{"formula": "HgZnSe2", "sg": "No. 122", "xc": "HSE06 hybrid DFT", "ρ_calc [g/cm³]": 6.750, "average nearest-neighbor distance ⟨d_NN⟩ [Å]": 2.524, "lattice parameter a [Å]": 5.950, "c-axis length [Å]": 11.79, "average nearest-neighbor distance around Se (CN = 4) [Å]": 2.572}
{"formula": "Al5P2Sb3", "sg": "No. 5", "xc": "r2SCAN meta-GGA", "direction-averaged optical dielectric constant": 9.361, "directionally averaged long-wavelength refractive index": 3.060}
{"formula": "Hf2Zr2As", "sg": "P-3m1", "xc": "SevenNet-l3i5 (machine-learned potential)", "c44 [GPa]": 48.34, "Poisson's ratio (Voigt–Reuss–Hill average)": 0.372, "longitudinal wave velocity of the polycrystalline aggregate [km s⁻¹]": 4.062, "v_t (polycrystal) [km s⁻¹]": 1.833, "θ_D from the mean sound velocity [K]": 216.7}
{"formula": "Ga2BN2P", "sg": "No. 44", "xc": "DFT (PBEsol)", "ΔH_f [eV atom⁻¹]": -0.5}
{"formula": "Ba2RuH6", "sg": "No. 225", "xc": "DFT (PBEsol)", "remark": "without LO-TO splitting", "maximum zone-center phonon frequency (no LO-TO splitting) [cm^-1]": 1733}
{"formula": "V4AuSiC2", "sg": "No. 187", "xc": "PET-MAD-S 1.6 (machine-learned potential)", "c44 [GPa]": 111.5, "Poisson's ratio (Voigt–Reuss–Hill average)": 0.280, "longitudinal wave velocity of the polycrystalline aggregate [km s⁻¹]": 6.369, "v_t (polycrystal) [km s⁻¹]": 3.522, "θ_D from the mean sound velocity [K]": 514.0}
{"formula": "lithium tetraselenophosphate", "sg": "No. 215", "xc": "HSE06 hybrid DFT", "calculated E_g (direct) [eV]": 3.260}
{"formula": "AsSeCl", "sg": "P21/m", "xc": "SevenNet-0+D3(BJ) (machine-learned potential)", "remark": "doubtful: it relaxed to a cell whose proportions differ from the given one's by over 8%", "ΔH_f [eV atom⁻¹]": -0.5}
{"formula": "ZnCd3Te4", "sg": "No. 160", "xc": "HSE06 hybrid DFT", "calculated electronic band gap [eV]": 1.6}
{"formula": "rhodium aluminide", "sg": "No. 123", "xc": "DFT (PBEsol)", "bulk modulus B [GPa]": 213}
{"formula": "Nb2BC", "sg": "No. 38", "case": "in the V2BC lattice", "xc": "HSE06 hybrid DFT", "lowest q = 0 optical phonon frequency ν_opt (minus sign if imaginary) [cm^-1]": 299.9}
{"formula": "1T-NbTe2", "sg": "P-3m1", "case": "+0.75% uniaxial strain along [11-20]", "xc": "rVV10", "DOS within ~0.2 eV of E_F [states/eV per atom]": 0.724, "mean Fermi speed [10⁵ m/s]": 4.046, "E_strain [meV per atom]": 0.385, "σ_uniaxial (tensile > 0) [GPa]": 0.589}
{"formula": "Sr2CdAs2", "sg": "No. 36", "xc": "DFT (PBEsol)", "calculated electronic band gap [eV]": 0.6}
{"formula": "yttrium monochloride", "sg": "No. 12", "xc": "HSE06+D3(BJ)", "calculated electronic band gap [eV]": 0.0}
{"formula": "K5NaO2Po", "sg": "No. 123", "xc": "DFT (PBEsol)", "ΔH_f [eV atom⁻¹]": -1.0}
{"formula": "TaTi3Mo4", "sg": "No. 47", "xc": "DFT (PBEsol)", "lowest q = 0 optical phonon frequency ν_opt (minus sign if imaginary) [cm^-1]": 77.55}
{"formula": "Nb6Cr", "sg": "No. 12", "case": "-1% [100] uniaxial strain", "xc": "optB86b-vdW", "DOS within ~0.2 eV of E_F [states/eV per atom]": 1.257}
{"formula": "InGaS3", "sg": "No. 36", "xc": "MACE-MPA-0+D3(BJ) (machine-learned potential)", "volume [Å³/atom]": 22}
{"formula": "Cd5ZnTe6", "sg": "No. 156", "xc": "GW (G₀W₀@r²SCAN)", "calculated electronic band gap [eV]": 1.7}
{"formula": "cadmium diarsenide", "sg": "No. 98", "case": "-0.8% [001] uniaxial strain", "xc": "r2SCAN meta-GGA", "E_strain [meV per atom]": 0.340, "σ_uniaxial (tensile > 0) [GPa]": -0.536}
{"formula": "Cd2AlBiO6", "sg": "No. 146", "xc": "PBE0+SOC", "volume [Å³/atom]": 12}
{"formula": "AgGaSnSe4", "sg": "No. 82", "xc": "r2SCAN meta-GGA", "ρ_calc [g/cm³]": 5.281, "average nearest-neighbor distance ⟨d_NN⟩ [Å]": 2.477, "lattice parameter a [Å]": 5.960, "c-axis length [Å]": 10.84, "mean distance d_avg of the 4 nearest atoms from the Sn site [Å]": 2.559, "lab value": "AgGaSnSe4 (tetragonal): density = 5.419 g/cm³ (calculated from X-ray cell)"}
{"formula": "Zr3Sc3Ru2Au4", "sg": "No. 139", "xc": "TM", "volume [Å³/atom]": 18}
{"formula": "Mg3GeC2N6", "sg": "No. 12", "xc": "DFT (PBEsol)", "remark": "doubtful: it relaxed to a cell whose proportions differ from the given one's by over 8%", "ΔH_f [eV atom⁻¹]": -0.4}